DFT results

| crystal | symmetry | system | theory | lowest optical-branch frequency at the BZ center (negative for an imaginary mode) [cm⁻¹] |
|---|---|---|---|---|
| Li2CuAs | Fm-3m | constrained to the Li2NaAs lattice | PBE+D4 | -52.79 |